Calculated properties

Meep, on r2SCAN+rVV10 run on orthorhombic TaRu2 (Pnma) finished: WGP extinction ratio at 365 nm = 44.5 dB, WGP transmittance at 365 nm = 62 %